We ran PBEsol on Mg₂Cd₃SSe₄ (R3m) and found that its direction-averaged hole mass mh (harmonic mean) is 0.320 m_0, its Hill-averaged shear modulus GH is 15.60 GPa, its Hill Young's modulus EH is 42.49 GPa, its elastic constant C11 is 77.66 GPa and its elastic constant C12 is 41.13 GPa.
When RuRhAl₂ (P4/mmm) is calculated with AM05, the electronic DOS in a window of about ±0.4 eV centered on the Fermi energy is 0.454 states/eV per atom.